Computed values

Within r2SCAN, a NbTiLa2O3N3(10-1) slab (P21) is found to have a surface energy of 1.4 J/m2.

The (10-11) surface of SrMg2As2 (P-3m1) was studied in r2SCAN+rVV10, where its surface energy equals 0.7 J/m2.

a GaAsSe(0001) slab (R-3m) was studied in r2SCAN+rVV10, where its surface energy equals 0.1 J/m2.

Within r2SCAN+rVV10, a ReMoU3Pa(01-11) slab (P3m1) is found to have a surface energy of 2.5 J/m2.